Computed values

When Cu3AuI6 (copper gold iodide) [C2/m, No. 12] is calculated with HSE, the calculated energy gap is 0.46 eV.

When chromium(III) oxyhydroxide [Pnma, No. 62] is calculated with r2SCAN+U, the calculated density is 4.32 g/cm^3 and the decomposition energy (negative if stable) is -11 meV/atom. When CrO(OH) (Pnma) is measured, the density is 4.47 g/cm³ (bracewellite, single crystal).

When W2RuB2 (tungsten ruthenium boride) [Immm, No. 71] is calculated with r²SCAN, the site magnetic moment (max.) is 0.23 μB, the J_s is 0.00 T, the abs(P(E_F)) is 0.0 % and the energy of the lowest non-ferromagnetic order relative to the ferromagnetic state is -3 meV per magnetic atom.

When Ta3BN [Pnma, No. 62] is calculated with PBEsol, Reuss's bound at 300 K, the bulk modulus in the Reuss approximation at 300 K calculated with the PBEsol functional is 292 GPa.

We ran GGA-PBE on ordered Cs0.5Rb0.5Br [R-3m, No. 166] and found that its calculated density is 3.36 g/cm^3, its decomposition energy (negative if stable) is 3 meV/atom and its cohesive energy per atom is 2.85 eV atom⁻¹.

We ran GGA-PBE on TiNbBO [Cmcm, No. 63] and found that its calculated density is 6.48 g/cm^3, its decomposition energy (negative if stable) is 106 meV/atom, its cohesive energy per atom is 6.96 eV atom⁻¹ and its Fermi-level density of states is 0.39 per eV per atom.

When tetragonal lutetium lithium fluoride is calculated with r2SCAN0, the E_form is -4.12 eV atom⁻¹.

We ran r2SCAN+rVV10 on URuSb (uranium ruthenium antimonide) [P-62m, No. 189] and found that its calculated density is 12.23 g/cm^3, its decomposition energy (negative if stable) is 25 meV/atom, its cohesive energy per atom is 5.65 eV atom⁻¹ and its Fermi-level density of states is 0.68 per eV per atom.